Computed values

YbSbI6 (C2) by r2SCAN+rVV10 -> states at Fermi level with spin-orbit coupling 1.05 per eV per atom